DFT results

Task: estimate the PBEsol result for YRhPO (P4/nmm).
Answer: ΔEf -2.1 eV per atom

Q: What does r2SCAN give for Cl substituting for Se in MgCd3SeTe3 (Amm2) (1 in 4) (remark: doubtful)?
A: The substitution energy E_sub is 0.7 eV.

Q: What does HISS+SOC give for a 2D slab of I2 O2 Sr2 Zn1 (I4/mmm) (number of layers: 2)?
A: The ionization potential is 6.7 eV.

Task: estimate the PBEsol result for the Hf1 N2 Sc1(110) surface (P4/mmm) (film 9.0 angstroms in thickness).
Answer: density of electronic states g(E) within roughly 0.2 eV on either side of the Fermi level 0.190 states/eV per atom